First-principles data

Co impurity at the (11-23) symmetric tilt boundary with [1-100] tilt axis in hexagonal close-packed Ru, solute at the Ru site with the most free volume, 1 atom per 0.83 nm² / r2SCAN meta-GGA (remark: this method missed its lab check) / impurity segregation energy with respect to the substitutional position in bulk Ru (negative = attractive) -0.30 eV